Simulation summary

## InTe [R-3m], electrons
HSE06 + SOC results
Seebeck coefficient at 300 K (doping 1e+18 per cm³): -433 μV/K
Seebeck coefficient at 300 K (doping 1e+19 per cm³): -240 μV/K
Seebeck coefficient at 300 K (doping 1e+20 per cm³): -83 μV/K
Seebeck coefficient at 300 K (doping 1e+21 per cm³): -20 μV/K

## PbGaO(BO3) [Pnma], at 300 K
r2SCAN results
frequency below which heat is carried in 100 nm grains (50%): 52 cm-1
frequency below which heat is carried in 100 nm grains (90%): 262 cm-1